Calculations on the reaction Ru(CH2CHCHCH2)(PhEt)* → Ru(cyclo[C(CHCH3)CHCHCHCHCH])(CH2CHCHCH2)* + H* on Ru(0001) precovered with 3.8 NH per nm² (1.59 nm² cell, PhEt: ethylbenzene) with harmonic transition-state theory on RPBE//rev-vdW-DF2 (remark: may be too fast, as any rise to the separated fragments isn't counted; the reactant is unbound in this method, so this means little) yield a log₁₀ of the forward rate constant k_f (s⁻¹) at 200 °C of 11.6, a log₁₀ of the forward rate constant k_f (s⁻¹) at 300 °C of 11.8 and a log₁₀ of the forward rate constant k_f (s⁻¹) at 400 °C of 12.0.

With harmonic transition-state theory on r2SCAN+rVV10//rev-vdW-DF2, we obtain for the reaction AlH2Br* → AlH2* + Br* on Mo(110) (remark: the same calculation in rev-vdW-DF2 missed its lab check on barriers; only an estimate, as no saddle converged) a log₁₀ of the forward rate constant k_f (s⁻¹) at 200 °C of 12.4, a log₁₀ of the forward rate constant k_f (s⁻¹) at 300 °C of 12.6, a log₁₀ of the forward rate constant k_f (s⁻¹) at 400 °C of 12.8, a log10 k_b (s⁻¹ per site, unit coverages) at 300 °C of 8.6 and a log10 of the probability of reaction per surface impingement from the gas at 300 °C of 0.0.